With HSE06 (partly with r2SCAN force constants) + T-matrix and Boltzmann transport, we obtain for K substituting for Si in β-carborundum (+1 charge state with 2 unpaired e⁻, excluding scattering by free carriers) (remark: the same calculation in r2SCAN missed its lab check on dopants that give free carriers; the defect's scattering is probably a little low; leaves out scattering by the defect's spin or reorientation; may not be converged in the phonon mesh) a number density of defects degrading the 300 K lattice thermal conductivity by 10% of 1.9e+18 per cm³ and a number density of defects degrading the 300 K lattice thermal conductivity by 50% of 4.9e+19 per cm³.